{"formula": "scandium indium nitride (Sc₄InN₃)", "sg": "P6₃/mmc", "case": "(101̄1) facet", "xc": "r2SCAN", "surface energy per unit area [J/m2]": 1.58}
{"formula": "Cd₈K₁₆OTe₁₅", "sg": "P1̄", "xc": "r²SCAN+rVV10", "formation energy per atom [eV/atom]": -1.03}
{"formula": "CsSc3Te5", "sg": "Pnma", "xc": "r²SCAN+rVV10", "formation energy per atom [eV/atom]": -1.49}
{"formula": "Al2CTe", "sg": "I-42d", "case": "(103) surface", "xc": "r2SCAN", "surface energy per unit area [J/m2]": 1.12}